DFT results

Formula	Case	Theory	Remark	Energy change from the bare film (per O replaced by 2 F, taking up HF and giving off H2O, negative if favorable) [eV]
freestanding (011)-oriented HfO2 thin film 8 cation layers thick, cut from the ferroelectric orthorhombic Pca2_1 phase	polar axis: c, surface substitution: one O by 2 F, substitutions per face: 1, cell area: 37 Å²	r²SCAN on r²SCAN+rVV10 geometries	not checked against measurements; includes the effect of the field from its faces' net charge; the bare film is only metastable; it may have no barrier to the lower form; only metastable	-3.064